First-principles data

compound; system; functional; remark; initial-state O 1s binding energy relative to the average for oxygen in the defect-free film [eV]; O 1s BE shift (initial state only, same atom, defective minus pristine) [eV]
non-crystalline Ga-Zn oxide of metal composition Ga:Zn = 2:1; "O atom (bonded to 1 Ga and 2 Zn; 2.39 Å from the defect) at an O vacancy holding one H (charge -1; as H on metal; the missing O was bonded to 2 Ga and 2 Zn; nearest metals Ga at 1.6 Å, Ga at 2.1 Å, Zn at 2.4 Å, Zn at 3.3 Å and Zn at 3.4 Å)"; r2SCAN meta-GGA; "not checked against measurements; a learned potential made the glass; metals trap two of the electrons; includes a lasting rearrangement of the glass; without the cell's charged background, about 0.2 eV higher per unit of positive charge; with the core hole its sign may differ"; -0.14; 0.45
non-crystalline In-Ga oxide of metal composition In:Ga = 2:1; "O atom (bonded to 4 In; 2.99 Å from the defect) at interstitial H (charge -1; as H on metal; nearest metals Ga at 1.6 Å, In at 2.1 Å, In at 2.6 Å, In at 3.2 Å and In at 3.5 Å)"; r2SCAN meta-GGA; "not checked against measurements; a learned potential made the glass; usually not the lowest form at this charge; without the cell's charged background, about 0.2 eV higher per unit of positive charge; with the core hole its sign may differ"; 0.13; -0.06
non-crystalline Ga-Zn oxide of metal composition Ga:Zn = 5:1; "O atom (neighbours Ga at 1.81 Å (which has 3 O), Zn at 1.89 Å (4 O), Ga at 2.00 Å (5 O); 2.78 Å from the defect) at an O vacancy holding one H (charge +1; as H on metal; the missing O was bonded to 3 Ga; nearest metals Ga at 1.6 Å, Ga at 2.0 Å, Ga at 3.0 Å, Ga at 3.1 Å and Zn at 3.3 Å)"; r2SCAN meta-GGA; "not checked against measurements; a learned potential made the glass; includes a lasting rearrangement of the glass; without the cell's charged background, about 0.2 eV higher per unit of positive charge; with the core hole its sign may differ"; -0.51; -0.55
amorphous indium gallium zinc oxide with an atomic ratio of In:Ga:Zn = 2:1:3; "O atom (bonded to 1 In and 3 Zn; 3.38 Å from the defect) at an O vacancy holding one H (charge +1; as H on metal; the missing O was bonded to 1 In, 1 Ga and 2 Zn; nearest metals Zn at 1.8 Å, Zn at 1.9 Å, In at 2.2 Å, Ga at 2.3 Å and Zn at 3.4 Å)"; r2SCAN meta-GGA; "not checked against measurements; a learned potential made the glass; without the cell's charged background, about 0.2 eV higher per unit of positive charge; with the core hole its sign may differ"; -0.39; 0.21